Calculated properties

Compound  Case  Method  Remark  Mean bond length from Co to the ligand's carbonyl O [Å]  Average Co–OH₂ bond length [angstrom]  Number of hydrogen bonds donated to outer-sphere water molecules  Number of hydrogen bonds accepted from outer-sphere water molecules
Co(CH4N2O)(H2O)5²⁺ (aq)  octahedral, quartet, ligand bound by 1 carbonyl O; ligand, in any protonation state: urea  B3LYP-D4/C-PCM with 12 explicit outer waters  a structure keeps a stray imaginary mode  2.095  2.152  12  4